Task: estimate the r²SCAN+rVV10 result for a neutral missing Te atom (v_Te) in rhombohedral MgGa3As3Te (space group R3m) (Te-rich conditions).
Answer: E_f 2.91 eV

Q: What does r²SCAN give for a neutral missing O atom (v_O) in monoclinic Y5Ru2O12 (space group C2/m) (O-rich conditions)?
A: The E_f is 3.68 eV.

Q: What does r²SCAN+rVV10 give for a neutral In vacancy in ZrAuIn (space group F-43m) (In-rich)?
A: The E_f is 4.05 eV.

Task: estimate the r²SCAN+rVV10 result for a neutral missing Ga atom (v_Ga) in monoclinic gallium(III) selenide (Ga-rich conditions).
Answer: E_f 3.29 eV

Q: What does HSE06 give for a neutral missing O atom (v_O) in monoclinic HfSnO4 (space group P2/c) (O-rich conditions)?
A: The E_f is 4.63 eV.

Q: What does r²SCAN+rVV10 give for a neutral missing I atom (v_I) in monoclinic K2AuI (space group P21/m) (I-rich conditions)?
A: The E_f is 3.41 eV.

Q: What does r²SCAN+rVV10 give for a neutral missing Te atom (v_Te) in tetragonal PbSnTe2 (space group P4/mmm) (Te-rich conditions)?
A: The E_f is 2.26 eV.

Task: estimate the r²SCAN result for a neutral missing B atom (v_B) in rhombohedral SrZr(BO3)2 (space group R-3) (B-rich conditions).
Answer: E_f 9.65 eV

Task: estimate the r²SCAN result for a neutral missing Al atom (v_Al) in rhombohedral Zn2FeAl3O8 (space group R-3m) (Al-rich conditions).
Answer: E_f 9.20 eV

Q: What does r²SCAN give for a neutral missing Co atom (v_Co) in Heusler Co2FeGe (Co-rich conditions)?
A: The E_f is 0.74 eV.

Task: estimate the r²SCAN result for a neutral missing O atom (v_O) in orthorhombic Pb2IrO6 (space group Pbcn) (O-rich conditions).
Answer: E_f 1.10 eV

Task: estimate the HSE06 result for a neutral missing O atom (v_O) in monoclinic Sr3In2(PO4)4 (space group P21/c) (O-rich conditions).
Answer: E_f 4.40 eV

Q: What does r²SCAN+rVV10 give for a neutral missing Cu atom (v_Cu) in monoclinic Cu2Al2Te3S (space group C2) (Cu-rich conditions)?
A: The E_f is 0.22 eV.

Task: estimate the r²SCAN result for a neutral missing Se atom (v_Se) in monoclinic In2TeSe (space group Pm) (Se-rich conditions).
Answer: E_f 2.58 eV

Q: What does r²SCAN+rVV10 give for a neutral N vacancy in Mg2CrN3 (space group Cmc21) (N-rich)?
A: The E_f is 2.36 eV.

Q: What does r²SCAN+rVV10 give for a neutral missing Hg atom (v_Hg) in orthorhombic Hg3Te2S (space group Imm2) (Hg-rich conditions)?
A: The E_f is 1.27 eV.

Q: What does r²SCAN give for a neutral missing Bi atom (v_Bi) in triclinic SrCaYBiO6 (space group P-1) (Bi-rich conditions)?
A: The E_f is 9.27 eV.

Q: What does r²SCAN give for a neutral Zn vacancy in ZnAl2S4 (space group Fd-3m) (Zn-rich)?
A: The E_f is 4.53 eV.

Q: What does r²SCAN give for a neutral missing Mn atom (v_Mn) in hexagonal MnRu3 (space group P63/mmc) (Mn-rich conditions)?
A: The E_f is 2.97 eV.

Q: What does r²SCAN+U give for a neutral missing Te atom (v_Te) in tetragonal FeCrTeO6 (space group P-421m) (Te-rich conditions)?
A: The E_f is 9.39 eV.

Q: What does r²SCAN+U give for a neutral missing O atom (v_O) in lanthanum orthoferrite (LaFeO3) (O-rich conditions)?
A: The E_f is 4.89 eV.

Task: estimate the r²SCAN+U result for a neutral missing Mn atom (v_Mn) in tetragonal MnSn2O6 (space group P42/mnm) (Mn-rich conditions).
Answer: E_f 11.71 eV

Task: estimate the r²SCAN result for a neutral missing Ga atom (v_Ga) in cubic In3GaO6 (space group Ia-3) (Ga-rich conditions).
Answer: E_f 9.47 eV

Q: What does r²SCAN give for a neutral missing Ga atom (Va_Ga) in trigonal TiVGaC (space group P-3m1) (Ga-rich conditions)?
A: The E_f is 2.73 eV.

Q: What does r²SCAN+rVV10 give for a neutral W vacancy in 2H-WSe2 (space group P63/mmc) (W-rich)?
A: The E_f is 5.43 eV.

Task: estimate the r²SCAN result for a neutral missing Ga atom (v_Ga) in orthorhombic CaAu2Ga (space group Pnma) (Ga-rich conditions).
Answer: E_f 1.24 eV

Task: estimate the r²SCAN result for a neutral missing Al atom (v_Al) in monoclinic Ga2AlAsTe3 (space group Cm) (Al-rich conditions).
Answer: E_f 1.82 eV

Task: estimate the r²SCAN result for a neutral missing N atom (v_N) in orthorhombic KHf2N3 (space group Cmcm) (N-rich conditions).
Answer: E_f 3.17 eV

Task: estimate the r²SCAN result for a neutral missing Si atom (v_Si) in tetragonal HoPt2Si2 (space group P4/nmm) (Si-rich conditions).
Answer: E_f 1.19 eV

Q: What does r²SCAN give for a neutral Pd vacancy in Gd3Pd2In3 (space group P-62m) (Pd-rich)?
A: The E_f is 1.85 eV.

Q: What does r²SCAN give for a neutral missing O atom (v_O) in orthorhombic potassium zirconate (space group Pnma) (O-rich conditions)?
A: The E_f is 6.00 eV.

Task: estimate the r²SCAN result for a neutral O vacancy in La4B6O15 (space group C2/c) (O-rich).
Answer: E_f 6.35 eV